Computed values

1. 4H-SiC (space group P63mc), Al on C's site, on the hexagonal site of C, net spin 1 μB at charge 0 and 0 μB at charge -1, in a metastable form at charge -1: r2SCAN (remark: the same atoms are lower as another defect; such barriers missed their lab check, and real ones can be far lower) classical barrier for electron capture at charge state 0 (configuration-coordinate diagram) 0.43 eV, ΔEb for e⁻ capture (Marcus), initial charge state 0 0.43 eV, Eb (Marcus), hole capture, q = -1 1.08 eV